Simulation summary

Within the study of a defect (r²SCAN+rVV10, against HSE06's band edges), V on Al's site in AgCd2AlTe4 in I-42m is found to have a ΔHf of the defect at EF = E_VBM + Eg/2 in its most favorable growth limit of 0.91 eV. Substitutional calcium on the antimony site (Ca_Sb) in Sb2Se2S in R-3m was studied in the study of a defect (r²SCAN+rVV10, against HSE06's band edges), where its ΔHf of the defect at EF = E_VBM + Eg/2 in its most favorable growth limit equals -0.04 eV. Substitutional zinc on the indium site (Zn_In) in In2AlN3 in Cmc2_1 was studied in the study of a defect (r²SCAN, against HSE06's band edges, with one trapped carrier's self-interaction removed), where its ΔHf of the defect at EF = E_VBM + Eg/2 in its most favorable growth limit equals 1.52 eV. Argon at an interstitial site (Ar_i) in ordered ZnSe0.75S0.25 in R3m was studied in the study of a defect (r²SCAN, against HSE06's band edges), where its ΔHf of the defect at EF = E_VBM + Eg/2 in its most favorable growth limit equals 3.88 eV and its formation energy of the interstitial with the Fermi level at midgap, referenced to the pure element equals 3.88 eV.